Computed values

AsGa3N4 (P3m1), on the lattice of InGa3N4; DFT-PBEsol; frequency of the lowest Γ-point optical mode (negative values denote imaginary frequencies) -36.18 1/cm
Ca-Co-Ag compound Ca₂CoAg (P4/mmm, #123); MACE-MPA-0 (machine-learned potential); elastic stiffness constant C44 24.61 GPa; Poisson's ratio from the Hill-averaged bulk and shear moduli 0.279; polycrystalline longitudinal sound velocity 3.818 km/s; transverse sound velocity v_t of the polycrystalline aggregate 2.114 km/s; θ_D^el 246.8 K